Computed values

crystal  symmetry  case  functional  result
Hg4TeSe2S  I-42m, tetragonal  neutral missing Hg atom  r²SCAN+rVV10  change of the net moment by a vacancy 0.00 μB
Re2WTi  Fm-3m, cubic  -  DFT-LDA  formation energy -0.34 eV/atom
ordered Mg0.2Zn0.8O  P3m1, trigonal  -  r2SCAN meta-GGA  volume 11.8 Å³/atom
CoMoTi4  Cmmm, orthorhombic  -  GGA-PBEsol  volume 14.7 Å³/atom